Relaxed structures from a DFT study of interstitial H near the interface of SiO2 on Si0.75Ge0.25(110) strained to Si

They can include metastable forms and reference structures, such as a clean host or a free molecule. Learned potentials proposed many of the starting structures, and made any amorphous part.

A periodic cell (Ge24H7O73Si128, net moment 1 μB), relaxed in HSE06:
232
Lattice="10.8886 0 0 0 11.5491 0 -0.1192 0.8476 31.2664" pbc="T T T"
Si 1.499 0.325 0.643
Si 1.508 4.096 0.556
Si 7.963 6.083 0.64
Si 7.933 2.168 0.655
Si 2.859 6.042 0.684
Si 1.465 7.905 0.664
Si 2.728 9.885 0.727
Si 2.901 2.208 0.791
Si 8.063 9.943 0.811
Si 6.627 0.226 0.868
Si 6.683 4.14 0.852
Si 6.707 8.038 0.85
Si 0.001 0.307 2.517
Si 9.495 2.207 2.47
Si 0.016 4.125 2.462
Si 9.492 6.027 2.47
Ge 0.011 7.954 2.578
Si 9.537 9.93 2.62
Si 4.024 6.051 2.718
Si 3.988 9.91 2.71
Si 5.345 0.252 2.796
Si 4.049 2.185 2.8
Ge 5.402 4.129 2.825
Ge 5.391 7.997 2.803
Si 1.233 0.273 4.548
Si 8.158 2.197 4.471
Si 1.282 4.165 4.491
Si 8.201 6.047 4.497
Si 6.784 0.293 4.624
Si 2.664 6.05 4.606
Si 1.296 7.946 4.616
Ge 2.641 9.905 4.647
Ge 8.183 9.907 4.603
Ge 2.607 2.203 4.651
Si 6.859 4.133 4.669
Si 6.825 7.947 4.677
Si 10.847 0.245 6.512
Ge 9.464 2.171 6.482
Ge -0.023 4.154 6.495
Si 4.081 6.045 6.502
Si 9.495 6.093 6.465
Si 5.457 0.259 6.563
Ge 4.075 2.211 6.593
Si 5.469 4.148 6.558
Si 5.432 7.973 6.572
Si 10.86 7.983 6.552
Si 4.083 9.9 6.567
Si 9.51 9.891 6.581
Ge 8.12 6.065 8.42
Ge 1.345 0.268 8.47
Si 6.79 0.267 8.489
Si 2.7 2.224 8.531
Si 8.122 2.191 8.467
Si 1.334 4.108 8.479
Si 6.773 4.103 8.492
Ge 2.716 6.053 8.47
Si 1.337 8 8.474
Si 6.746 8.01 8.524
Si 2.738 9.874 8.501
Si 8.143 9.9 8.495
Si 9.488 2.188 10.387
Si -0.013 4.085 10.405
Si 4.076 6.089 10.425
Ge 9.545 6.065 10.393
Si 0.018 8.024 10.425
Si 9.512 9.902 10.407
Si -0.037 11.821 10.433
Ge 5.403 11.816 10.441
Si 4.008 2.203 10.463
Ge 5.414 4.126 10.455
Si 5.429 7.989 10.476
Si 4.034 9.862 10.467
Si 8.133 2.194 12.312
Si 1.318 4.102 12.344
Ge 2.674 6.068 12.346
Si 1.345 11.805 12.349
Si 2.675 2.188 12.388
Si 6.783 4.094 12.405
Ge 8.135 6.055 12.379
Si 1.306 8.025 12.399
Si 6.743 7.994 12.431
Si 2.708 9.902 12.412
Ge 8.162 9.901 12.38
Si 6.776 11.837 12.396
Ge 9.524 2.218 14.241
Si 4.056 2.172 14.291
Si 5.423 4.072 14.317
Si 0.011 4.155 14.288
Ge 4.102 6.069 14.323
Si 9.533 6.066 14.299
Si -0.027 7.983 14.344
Ge 0.018 11.78 14.338
Si 5.418 11.827 14.313
Si 5.428 8.038 14.389
Si 4.032 9.922 14.38
Si 9.486 9.865 14.368
Si 1.463 4.099 16.14
Si 2.782 2.168 16.248
Si 6.744 4.09 16.245
Ge 8.077 6.058 16.186
Si 6.754 11.827 16.243
Ge 8.203 2.193 16.258
Si 2.73 6.036 16.257
Si 8.077 9.912 16.251
Si 1.358 11.85 16.323
Ge 1.306 7.974 16.352
Si 6.69 8.023 16.385
Si 2.712 9.925 16.365
Si 9.52 5.938 18.041
Si 0.195 4.197 18.056
Si 4.121 2.181 18.194
Si 9.674 2.33 18.163
Si 5.453 4.104 18.21
Si 4.043 5.982 18.19
Si 10.655 7.98 18.23
Si 9.41 9.981 18.158
Si -0.028 11.818 18.247
Si 5.452 11.795 18.2
Si 5.282 7.947 18.362
Si 3.997 9.977 18.37
O 8.609 5.498 19.346
H 3.2 2.179 19.368
O 8.645 2.752 19.378
O 1.051 4.337 19.473
O 8.533 10.125 19.55
O 6.431 11.729 19.522
O 6.398 4.098 19.566
O 3.125 5.956 19.551
O 0.858 11.6 19.616
O 3.122 10.286 19.745
O 6.084 7.681 19.796
Si 7.972 4.123 19.921
Si 1.919 5.335 20.413
Si 0.281 7.931 20.503
Si 7.426 10.868 20.453
Si 1.77 10.661 20.57
O 1.028 6.56 20.966
O 1.071 9.264 20.974
H 9.854 7.95 21.168
Si 6.111 8.198 21.322
O 6.656 9.718 21.288
O 8.264 4.126 21.482
O 8.076 11.902 21.508
O 2.492 4.526 21.674
O 4.636 8.233 22.004
O 1.952 11.462 21.95
O 6.989 7.224 22.292
O 3.066 2.111 22.568
O 4.94 3.968 22.569
Si 3.345 3.692 22.733
Si 8.713 4.595 22.938
Si 7.695 0.83 23.003
O 6.602 2.009 23.009
O 9.173 6.154 23.007
Si 2.071 0.983 23.154
O 9.949 3.71 23.45
Si 8.099 7.273 23.488
H 0.662 7.504 23.478
O 0.693 1.681 23.638
Si 6.073 3.41 23.595
Si 4.456 8.35 23.609
O 8.425 8.864 23.659
O 9.024 1.268 23.779
O 7.353 4.378 23.808
O 7.014 11.155 23.771
O 3.23 9.312 23.977
Si 10.199 2.286 24.181
O 4.1 6.884 24.215
O 2.933 4.055 24.265
O 5.837 8.912 24.251
Si 7.239 9.711 24.409
O 2.693 11.8 24.461
H 0.461 9.213 24.58
O 0.816 10.058 24.86
O 5.335 3.27 25.037
O 7.836 6.85 25.049
Si 2.41 10.288 24.974
Si 3.894 3.806 25.553
O 10.112 2.539 25.786
Si 3.606 6.707 25.751
O 2.005 6.956 25.871
O 7.606 9.939 25.963
O 10.289 7.14 26.148
O 9.054 4.88 26.339
O 4.012 5.242 26.297
Si 8.808 6.475 26.293
O 3.258 2.701 26.524
O 2.901 10.05 26.503
H 6.666 12.264 26.474
O 4.369 7.851 26.583
Si 0.806 7.05 26.947
Si 9.464 3.445 26.96
Si 6.784 10.901 26.99
O 5.336 10.263 27.204
Si 4.088 9.279 27.287
O 8.127 7.038 27.641
O 8.142 2.805 27.651
O 1.391 1.32 27.818
O 0.889 5.792 27.93
O 1.011 8.331 27.894
Si 2.661 2.301 27.956
O 10.493 3.609 28.199
O 7.505 10.909 28.433
O 9.887 12.045 28.577
O 2.184 3.65 28.718
O 9.695 9.449 28.735
O 3.76 1.516 28.848
Si 0.801 4.478 28.833
O 3.865 8.887 28.845
O 7.391 4.96 28.945
Si 7.468 3.364 29.014
Si 7.425 6.556 29.005
Si 0.559 12.135 28.986
O 5.947 2.855 29.106
O 5.918 7.143 29.095
Si 0.368 9.2 29.072
O 1.128 10.628 29.15
Si 8.945 10.834 29.105
Si 4.808 2.084 29.934
Si 4.765 7.992 29.855
O 8.318 2.928 30.334
O 8.311 6.991 30.303
O 0.68 1.336 30.416
O 0.556 4.855 30.386
O 0.493 8.528 30.533
O 3.777 6.992 30.661
O 8.842 10.922 30.707
O 5.513 0.924 30.806
O 3.995 3.063 30.93
O 5.514 8.999 30.87
H 3.56 10.751 30.86
H 5.587 5.03 31.005

A periodic cell (Ge24H7O73Si128, charge -1), relaxed in HSE06:
232
Lattice="10.8886 0 0 0 11.5491 0 -0.1192 0.8476 31.2664" pbc="T T T"
Si 1.502 4.092 0.543
Si 1.499 0.321 0.637
Si 7.933 2.164 0.65
Si 7.963 6.08 0.633
Si 1.463 7.901 0.65
Si 2.855 6.035 0.681
Si 2.727 9.881 0.722
Si 2.899 2.205 0.783
Si 6.682 4.137 0.845
Si 6.705 8.035 0.846
Si 8.061 9.941 0.802
Si 6.622 0.223 0.858
Si -0.002 0.304 2.51
Si 9.491 2.203 2.466
Si 0.012 4.122 2.453
Si 9.488 6.024 2.465
Ge 0.008 7.952 2.563
Si 9.531 9.928 2.613
Si 4.019 6.047 2.714
Si 3.985 9.907 2.706
Si 5.342 0.25 2.787
Si 4.044 2.184 2.794
Ge 5.401 4.127 2.818
Ge 5.388 7.994 2.798
Si 1.227 0.271 4.545
Si 8.155 2.195 4.469
Si 1.276 4.163 4.486
Si 8.197 6.044 4.494
Si 6.778 0.292 4.618
Ge 2.604 2.201 4.647
Si 2.66 6.048 4.603
Si 1.291 7.944 4.603
Ge 2.637 9.903 4.643
Ge 8.179 9.905 4.599
Si 6.854 4.131 4.665
Si 6.819 7.944 4.674
Si 10.843 0.244 6.511
Ge 9.459 2.17 6.483
Ge 10.861 4.153 6.494
Si 4.074 6.043 6.502
Si 9.488 6.091 6.464
Si 10.854 7.982 6.537
Si 5.453 0.259 6.56
Ge 4.069 2.21 6.592
Si 5.464 4.146 6.555
Si 5.428 7.972 6.571
Si 4.078 9.9 6.566
Si 9.504 9.89 6.578
Ge 8.116 6.064 8.423
Ge 1.336 0.267 8.473
Si 6.783 0.268 8.488
Si 2.692 2.223 8.532
Si 8.117 2.191 8.469
Si 1.326 4.109 8.482
Si 6.765 4.102 8.491
Ge 2.71 6.053 8.471
Si 1.329 8 8.456
Si 6.739 8.009 8.525
Si 2.733 9.874 8.499
Si 8.137 9.9 8.494
Si 9.479 2.189 10.394
Si -0.02 4.086 10.411
Si 4.068 6.089 10.43
Ge 9.535 6.065 10.401
Si 0.012 8.024 10.403
Si 9.503 9.901 10.409
Ge 5.395 11.818 10.442
Si 10.843 11.82 10.44
Si 3.997 2.204 10.466
Ge 5.406 4.125 10.456
Si 5.422 7.989 10.479
Si 4.027 9.863 10.468
Si 8.126 2.195 12.322
Si 2.665 2.188 12.394
Si 1.309 4.104 12.355
Si 6.773 4.094 12.408
Ge 2.667 6.071 12.351
Ge 8.127 6.052 12.393
Si 1.296 8.027 12.37
Si 6.736 7.995 12.435
Si 2.699 9.902 12.412
Ge 8.153 9.904 12.386
Si 1.332 11.805 12.361
Si 6.766 11.838 12.398
Si 4.051 2.172 14.296
Ge 9.515 2.221 14.256
Si 5.413 4.076 14.321
Si 0.003 4.161 14.305
Ge 4.088 6.073 14.338
Si 9.525 6.076 14.314
Si -0.026 7.986 14.307
Si 5.41 11.825 14.319
Si 5.416 8.041 14.392
Si 4.016 9.923 14.388
Si 9.475 9.856 14.374
Ge 0.006 11.777 14.355
Si 1.463 4.107 16.157
Si 6.742 4.108 16.242
Ge 8.093 6.069 16.226
Si 6.761 11.811 16.243
Si 2.773 2.168 16.253
Ge 8.19 2.196 16.275
Si 2.688 6.073 16.253
Si 8.096 9.898 16.282
Si 1.352 11.846 16.343
Ge 1.212 7.976 16.355
Si 6.687 8.024 16.381
Si 2.671 9.894 16.357
Si 0.174 4.243 18.062
Si 9.573 6.049 18.07
Si 4.13 2.184 18.191
Si 9.685 2.343 18.171
Si 5.434 4.131 18.2
Si 3.997 6.001 18.196
Si 9.47 9.877 18.172
Si 5.441 11.779 18.189
Si -0.059 11.789 18.26
Si 5.262 7.949 18.351
Si -0.041 7.98 18.41
Si 3.964 9.971 18.362
H 3.202 2.176 19.36
O 8.645 2.786 19.376
O 8.638 5.542 19.354
O 6.405 4.151 19.539
O 1.005 4.395 19.498
O 8.538 10.077 19.54
O 6.429 11.695 19.508
O 3.098 5.989 19.573
O 0.819 11.561 19.642
O 3.109 10.289 19.749
O 6.075 7.681 19.786
Si 7.98 4.171 19.895
Si 1.908 5.35 20.445
Si 7.44 10.838 20.424
Si 1.759 10.643 20.583
H 9.849 7.94 21.079
O 1.123 9.262 21.082
O 1.083 6.509 21.182
Si 6.114 8.193 21.307
O 6.667 9.709 21.295
O 8.234 4.152 21.472
Si 0.358 7.914 21.539
O 8.087 11.882 21.481
O 2.542 4.431 21.612
O 1.961 11.499 21.942
O 4.643 8.23 22.001
O 6.984 7.218 22.292
O 3.154 2.081 22.635
O 4.984 3.969 22.564
Si 3.39 3.674 22.716
Si 8.717 4.595 22.918
Si 7.725 0.82 22.973
O 6.638 2.003 23.006
O 9.177 6.152 23.011
H 0.383 7.964 23.024
Si 2.101 0.982 23.162
O 9.962 3.71 23.415
Si 8.097 7.27 23.48
O 0.734 1.712 23.643
Si 6.104 3.4 23.592
Si 4.47 8.346 23.602
O 9.068 1.252 23.735
O 8.429 8.859 23.656
O 7.383 4.363 23.825
O 7.046 11.16 23.769
O 3.238 9.298 23.975
Si 10.218 2.292 24.152
O 2.964 4.081 24.239
O 4.126 6.88 24.214
O 5.84 8.925 24.253
H 0.508 9.285 24.273
Si 7.248 9.713 24.401
O 2.666 11.766 24.478
O 0.826 9.912 24.928
O 5.352 3.258 25.031
O 7.825 6.85 25.043
Si 2.404 10.25 24.981
Si 3.91 3.805 25.531
Si 3.613 6.696 25.741
O 10.103 2.544 25.76
O 2.012 6.937 25.851
O 7.609 9.937 25.96
O 10.284 7.129 26.133
O 9.04 4.878 26.334
O 4.027 5.233 26.292
Si 8.802 6.474 26.28
O 3.257 2.7 26.496
O 2.908 10.046 26.512
H 6.638 12.252 26.467
O 4.366 7.837 26.588
Si 9.463 3.444 26.94
Si 0.806 7.054 26.915
Si 6.781 10.892 26.986
O 5.346 10.236 27.227
Si 4.087 9.264 27.291
O 8.148 2.798 27.645
O 8.125 7.039 27.633
O 1.397 1.321 27.805
Si 2.665 2.306 27.93
O 0.887 5.801 27.913
O 1.012 8.33 27.871
O 10.499 3.609 28.176
O 7.513 10.92 28.424
O 9.895 12.047 28.57
O 2.188 3.656 28.691
O 9.699 9.451 28.725
O 3.767 1.525 28.825
Si 0.805 4.483 28.809
O 3.856 8.87 28.849
O 7.403 4.957 28.94
Si 7.476 3.362 29.007
Si 7.429 6.554 28.998
Si 0.568 12.134 28.973
O 5.952 2.86 29.101
O 5.919 7.133 29.093
Si 0.375 9.198 29.051
O 1.135 10.626 29.132
Si 8.951 10.836 29.096
Si 4.807 2.088 29.921
Si 4.765 7.98 29.855
O 8.322 2.923 30.329
O 8.313 6.992 30.297
O 0.69 1.333 30.404
O 0.561 4.851 30.366
O 0.502 8.525 30.511
O 3.783 6.978 30.664
O 8.844 10.921 30.699
O 5.51 0.925 30.793
O 3.988 3.061 30.916
O 5.513 8.993 30.863
H 3.558 10.751 30.854
H 5.588 5.023 30.996

A periodic cell (Ge48H13O146Si256, charge +1), relaxed in HSE06:
463
Lattice="10.8886 11.5491 0 -10.8886 11.5491 0 -0.1192 0.8476 31.2664" pbc="T T T"
Si 1.51 4.095 0.564
Si -2.926 6.083 0.643
Si -9.39 11.87 0.643
Si 1.497 11.871 0.645
Si 1.511 15.646 0.556
Si -2.924 17.63 0.641
Si 2.859 6.04 0.688
Si 1.465 7.903 0.666
Si -8.159 9.882 0.726
Si 2.728 9.882 0.726
Si -2.954 13.717 0.655
Si 7.934 13.718 0.659
Si 2.864 17.588 0.685
Si 1.468 19.45 0.663
Si -4.184 8.037 0.85
Si -2.828 9.94 0.813
Si 8.063 9.941 0.816
Si -7.987 13.753 0.793
Si 2.899 13.754 0.795
Si 6.709 8.036 0.854
Si -4.26 11.774 0.871
Si 6.63 11.775 0.873
Si -4.203 15.688 0.853
Si 6.685 15.689 0.856
Si 0.003 0.307 2.519
Si -1.389 2.208 2.472
Si 0.017 4.127 2.467
Si -1.395 6.028 2.472
Si 0.001 11.856 2.519
Si -1.39 13.757 2.469
Si 0.018 15.676 2.461
Si -1.394 17.577 2.471
Ge 0.013 7.956 2.578
Si -1.35 9.93 2.62
Ge 0.015 19.504 2.578
Si -1.348 21.478 2.623
Si 4.029 6.049 2.719
Si -6.899 9.908 2.71
Si 3.991 9.908 2.709
Si 4.028 17.599 2.72
Ge -5.496 7.997 2.805
Ge 5.394 7.997 2.807
Si -5.543 11.8 2.798
Si 5.346 11.8 2.799
Si -6.838 13.733 2.802
Si 4.05 13.733 2.803
Ge -5.483 15.677 2.826
Ge 5.404 15.677 2.829
Si 1.286 4.167 4.494
Si -2.686 6.049 4.498
Si 1.237 11.823 4.548
Si -2.727 13.748 4.469
Si 8.162 13.748 4.471
Si 1.286 15.716 4.491
Si -2.684 17.598 4.498
Si 2.669 6.052 4.606
Si 1.302 7.948 4.611
Ge -8.244 9.906 4.649
Ge -2.702 9.911 4.603
Ge 2.645 9.907 4.647
Ge 8.188 9.91 4.605
Si -9.652 11.822 4.55
Si -4.101 11.845 4.623
Si 6.789 11.844 4.624
Si 2.669 17.601 4.608
Si 1.301 19.496 4.617
Si -4.06 7.95 4.677
Si 6.83 7.949 4.679
Ge -8.279 13.753 4.653
Ge 2.61 13.754 4.653
Si -4.025 15.685 4.669
Si 6.863 15.684 4.671
Si -0.036 0.246 6.514
Ge -1.419 2.172 6.481
Ge -0.019 4.156 6.496
Si 4.087 6.048 6.5
Si -1.388 6.095 6.463
Si -0.026 7.985 6.543
Si -0.036 11.797 6.51
Ge -1.419 13.722 6.478
Ge -0.018 15.706 6.495
Si -1.388 17.644 6.465
Si 4.086 17.598 6.504
Si -5.451 7.977 6.573
Si 5.438 7.977 6.573
Si -6.799 9.904 6.569
Si -1.373 9.894 6.578
Si 4.091 9.905 6.565
Si -5.426 11.812 6.563
Si 5.464 11.812 6.563
Ge -6.808 13.762 6.592
Ge 4.081 13.762 6.593
Si -5.415 15.7 6.558
Si 5.474 15.7 6.56
Si -0.024 19.534 6.553
Si -1.372 21.442 6.583
Ge -2.763 6.069 8.418
Ge -2.761 17.62 8.42
Si 1.34 4.113 8.477
Ge 2.721 6.057 8.466
Si -4.134 8.016 8.524
Si 1.346 8.005 8.457
Si 6.753 8.015 8.524
Si -8.145 9.879 8.502
Si -2.739 9.907 8.492
Si 2.745 9.882 8.496
Si 8.151 9.904 8.497
Ge -9.538 11.821 8.471
Si -4.091 11.823 8.487
Ge 1.353 11.825 8.465
Si 6.8 11.822 8.488
Si -2.759 13.746 8.464
Si 8.131 13.744 8.466
Si -8.183 13.776 8.531
Si 2.707 13.779 8.532
Si -4.108 15.658 8.489
Si 1.34 15.664 8.477
Si 6.78 15.656 8.493
Ge 2.722 17.608 8.471
Si 1.342 19.554 8.476
Si -1.393 2.191 10.387
Si -0.003 4.087 10.405
Ge -1.331 6.069 10.387
Si 4.087 6.094 10.418
Si 0.022 8.032 10.401
Si -1.366 9.914 10.402
Si -10.917 11.824 10.435
Ge -5.482 11.821 10.438
Si -0.026 11.834 10.429
Ge 5.412 11.823 10.439
Si -1.393 13.748 10.384
Si -0.004 15.644 10.405
Ge -1.337 17.621 10.393
Si 4.085 17.645 10.427
Si 0.027 19.579 10.43
Si -1.37 21.455 10.411
Si -5.453 7.995 10.476
Si 5.436 7.995 10.476
Si -6.849 9.867 10.468
Si 4.045 9.871 10.459
Si -6.874 13.758 10.461
Si 4.017 13.759 10.463
Ge -5.467 15.679 10.452
Ge 5.421 15.681 10.456
Si 1.332 4.103 12.342
Ge 2.685 6.07 12.337
Si 1.361 11.823 12.343
Si 8.138 13.746 12.31
Si -2.753 13.755 12.305
Si 1.329 15.663 12.344
Ge -2.752 6.061 12.366
Si -4.136 8.003 12.431
Si 1.333 8.035 12.351
Si 6.747 8.001 12.432
Si -8.17 9.905 12.417
Ge -2.727 9.915 12.368
Si 2.721 9.918 12.403
Ge 8.168 9.907 12.384
Si -9.535 11.807 12.352
Si 6.781 11.842 12.397
Si -4.111 11.851 12.393
Si -8.199 13.735 12.392
Si 2.696 13.757 12.396
Si 6.791 15.648 12.407
Si -4.102 15.655 12.404
Ge -2.747 17.614 12.378
Ge 2.688 17.627 12.351
Si 1.316 19.58 12.406
Ge -1.357 2.215 14.235
Ge -1.362 13.786 14.231
Si 0.02 4.15 14.283
Si -1.333 6.068 14.277
Ge 4.104 6.076 14.319
Si -0.036 7.996 14.257
Si -1.391 9.884 14.349
Si -5.452 11.825 14.322
Ge 0.024 11.804 14.322
Si 5.429 11.839 14.32
Si -6.82 13.723 14.3
Si 4.081 13.742 14.304
Si -5.461 15.629 14.318
Si 5.459 15.649 14.338
Si 0.018 15.719 14.284
Si -1.353 17.626 14.302
Ge 4.113 17.628 14.334
Ge 0.027 23.33 14.34
Si -5.445 8.045 14.392
Si 5.431 8.045 14.392
Si -6.846 9.927 14.389
Si 4.04 9.933 14.375
Si -0.019 19.538 14.351
Si -1.399 21.417 14.373
Si 1.464 4.096 16.14
Si 1.464 15.662 16.139
Ge -2.755 6.11 16.184
Si -2.781 9.903 16.247
Ge -2.684 13.766 16.247
Ge -2.809 17.62 16.19
Si 2.73 6.028 16.256
Ge 1.322 7.984 16.258
Si 8.083 9.914 16.257
Si -4.107 11.838 16.254
Si 6.762 11.832 16.251
Si -9.527 11.852 16.328
Si 1.366 11.873 16.3
Si -8.098 13.716 16.254
Si 2.794 13.74 16.25
Ge 8.22 13.743 16.258
Si -4.151 15.657 16.251
Si 6.79 15.659 16.278
Si 2.737 17.596 16.267
Si -4.187 8.036 16.403
Si 6.689 8.03 16.39
Si -8.172 9.929 16.372
Si 2.714 9.952 16.359
Ge 1.307 19.529 16.365
Si -0.398 8.006 17.918
Si -1.374 17.506 18.049
Si 0.239 4.142 18.087
Si -1.314 5.886 18.108
Si 0.194 15.773 18.052
Si -1.216 2.308 18.174
Si 4.027 5.996 18.204
Si -1.459 10.064 18.204
Si -5.421 11.797 18.202
Si 5.455 11.8 18.206
Si 0.005 11.893 18.234
Si -6.759 13.73 18.199
Si 4.132 13.741 18.196
Si -1.227 13.919 18.151
Si -5.445 15.665 18.218
Si 5.465 15.666 18.226
Si 4.045 17.534 18.204
Si -1.481 21.522 18.17
Si -0.223 19.533 18.256
Si -0.023 23.353 18.254
Si -5.604 7.95 18.376
Si 5.278 7.951 18.367
Si -6.883 9.986 18.373
Si 3.994 9.98 18.372
O -2.302 5.492 19.345
H -7.675 13.703 19.376
H 3.216 13.754 19.373
O -2.261 14.316 19.366
O 8.63 14.294 19.371
O -2.284 17.06 19.352
O 1.097 4.277 19.495
O -4.449 11.729 19.529
O 6.426 11.724 19.531
O 1.045 15.906 19.466
O 3.103 5.98 19.562
O -2.337 10.148 19.577
O 8.523 10.115 19.555
O -10.024 11.587 19.617
O 0.905 11.693 19.59
O 6.389 15.648 19.598
O -4.501 15.671 19.572
O 3.133 17.501 19.568
O 3.121 10.289 19.749
O -4.794 7.681 19.802
O 6.065 7.68 19.805
O -7.745 10.303 19.75
Si -2.925 4.108 19.937
Si -2.926 15.688 19.925
Si 1.893 5.355 20.416
Si 1.919 16.881 20.425
Si 1.729 10.643 20.51
Si -3.466 10.879 20.478
Si 7.419 10.859 20.463
Si 0.301 19.484 20.535
O 0.935 9.236 20.626
Si -9.101 10.666 20.578
O 0.9 6.561 20.805
O 1.042 18.11 20.993
O 1.109 20.812 20.987
H -1.118 7.975 21.139
H -1.01 19.518 21.206
Si -4.778 8.194 21.331
Si 6.096 8.193 21.335
O -4.222 9.712 21.293
O 6.641 9.713 21.294
Si 0.326 7.95 21.431
O -2.587 4.116 21.483
O -2.824 11.913 21.532
O 8.079 11.888 21.515
O -2.627 15.671 21.483
O 2.459 4.624 21.728
O 2.474 16.037 21.666
O -8.923 11.488 21.944
O -6.254 8.238 22.001
O 4.621 8.226 22.018
O 1.849 11.331 21.961
O -3.904 7.213 22.296
O -3.911 18.767 22.297
O 2.979 13.586 22.492
O 4.9 15.428 22.545
O -7.86 13.712 22.553
O -5.975 15.55 22.581
Si 3.304 15.156 22.706
Si -7.573 15.287 22.753
H 0.672 8.031 22.856
Si -2.183 16.137 22.943
Si -2.19 4.592 22.952
O -1.72 6.152 23.014
Si -3.241 12.387 23.023
Si 7.703 12.362 23.014
O 6.622 13.549 23.015
O -4.339 13.559 23
O -1.722 17.695 23.011
Si 2 12.462 23.12
Si -8.82 12.557 23.15
O -0.969 3.706 23.488
Si -2.802 7.269 23.5
O -0.951 15.243 23.451
Si -2.798 18.812 23.494
O 0.688 1.692 23.644
Si -6.446 8.348 23.607
Si 4.446 8.338 23.627
O 0.628 13.167 23.609
Si 6.052 14.939 23.585
Si -4.841 14.969 23.596
O -2.479 8.861 23.66
O -2.474 20.402 23.667
O -3.581 4.397 23.775
O -3.923 11.146 23.764
O 7.011 11.143 23.778
O -1.934 12.829 23.828
O 9.032 12.794 23.793
O -3.547 15.917 23.805
O -7.656 9.327 23.971
O 3.207 9.283 23.995
Si -0.697 2.276 24.202
O 4.101 6.869 24.228
Si -0.72 13.819 24.189
O 2.902 15.502 24.243
O 4.071 18.429 24.196
O 2.913 4.07 24.292
O -5.057 8.886 24.258
O 5.825 8.91 24.259
Si -3.668 9.708 24.41
Si 7.231 9.7 24.42
O -8.189 11.816 24.448
O 2.648 11.764 24.43
O 0.814 21.658 24.82
O 0.785 10.062 24.861
H 0.396 20.799 24.863
Si -8.478 10.305 24.966
Si 2.382 10.264 24.988
O -5.57 14.823 25.041
O 5.325 14.808 25.03
O -3.051 6.842 25.059
H 0.344 9.236 25.059
O -3.068 18.385 25.052
Si 3.87 15.317 25.537
Si -7.005 15.356 25.573
Si 3.571 18.243 25.728
O -0.779 2.523 25.806
Si 3.606 6.701 25.766
O -0.768 14.084 25.792
O 1.972 18.506 25.843
O 2.003 6.95 25.879
O -3.279 9.949 25.955
O 7.599 9.927 25.973
O -0.594 7.147 26.144
O -0.615 18.702 26.142
O -1.82 4.876 26.342
O 4.009 5.239 26.322
Si -2.074 6.47 26.3
O -1.827 16.426 26.339
O 3.958 16.767 26.255
Si -2.09 18.019 26.294
O -7.995 10.042 26.494
O 2.882 10.036 26.513
H -4.248 12.259 26.485
H 6.68 12.262 26.484
O -7.637 14.245 26.536
O 3.262 14.216 26.528
O -6.552 7.824 26.576
O 4.367 7.852 26.588
Si 0.791 18.591 26.94
Si -1.427 3.438 26.973
Si 0.807 7.034 26.958
Si -4.114 10.893 26.991
Si 6.78 10.897 26.998
Si -1.423 14.991 26.964
O -5.552 10.228 27.185
O 5.321 10.276 27.195
Si -6.813 9.259 27.277
Si 4.083 9.28 27.293
O -2.749 7.035 27.648
O -2.749 14.353 27.649
O -2.767 18.581 27.643
O 8.132 14.356 27.653
O -9.503 12.862 27.823
O 1.385 12.86 27.825
O 0.878 5.777 27.936
O 1.002 8.323 27.896
O 0.881 17.332 27.917
O 1.002 19.874 27.884
Si -8.234 13.841 27.967
Si 2.658 13.836 27.962
O -0.404 3.598 28.217
O -0.399 15.151 28.207
O -3.392 10.898 28.432
O 7.496 10.89 28.443
O -1.009 12.037 28.576
O 9.88 12.034 28.577
O 2.177 3.64 28.73
O -1.2 9.442 28.735
O 2.185 15.194 28.709
O -1.198 20.987 28.74
Si 0.795 4.466 28.848
O -7.028 8.88 28.839
Si 0.803 16.022 28.831
O -3.504 4.96 28.946
O 3.866 8.889 28.85
O -7.133 13.056 28.856
O 3.752 13.054 28.861
O -3.503 16.505 28.947
Si -3.463 6.556 29.009
Si -10.337 12.126 28.989
Si 0.55 12.128 28.991
Si -3.424 14.91 29.013
Si 7.458 14.914 29.018
Si -3.467 18.101 29.009
O -4.968 7.148 29.089
Si 0.361 9.193 29.079
Si -1.951 10.827 29.105
Si 8.94 10.823 29.11
O -4.945 14.397 29.103
O 5.938 14.403 29.107
O -4.973 18.692 29.097
Si 0.365 20.739 29.072
O 1.123 22.168 29.149
O 1.12 10.62 29.154
Si -6.124 7.991 29.852
Si 4.765 7.991 29.861
Si -6.081 13.629 29.938
Si 4.804 13.63 29.941
O -2.578 6.989 30.307
O -2.573 14.474 30.333
O 8.311 14.478 30.336
O -2.578 18.537 30.304
O 0.552 4.852 30.397
O -10.216 12.876 30.419
O 0.671 12.879 30.42
O 0.565 16.406 30.382
O 0.49 8.518 30.536
O 0.5 20.064 30.53
O 3.775 6.99 30.663
O -2.052 10.916 30.707
O 8.842 10.916 30.712
O 3.781 18.538 30.661
O -5.373 12.471 30.81
O 5.516 12.473 30.812
O -5.377 8.998 30.868
O 5.513 8.996 30.876
H -7.327 10.752 30.86
H 3.56 10.752 30.859
O -6.893 14.61 30.933
O 3.993 14.611 30.935
H -5.301 16.577 31.008
H 5.587 16.577 31.01
